- Co1 Nd1 Si2 (Cmcm): r²SCAN r2SCAN-calculated ΔΔE_ads(H − S) 1.73 eV
- Au3 Ba1 Pd2 (P6/mmm): r²SCAN (remark: +1.01 eV on another face) r2SCAN-calculated ΔΔE_ads(H − S) 1.34 eV
- Al2 Cu1 Rh3 (P4/mmm): r²SCAN (remark: +1.24 eV and +1.63 eV on other faces) r2SCAN-calculated ΔΔE_ads(H − S) 2.13 eV
- Cu2 Rh3 Sb1 (P-3m1): r²SCAN (remark: +1.19 eV on another face) r2SCAN-calculated ΔΔE_ads(H − S) 1.47 eV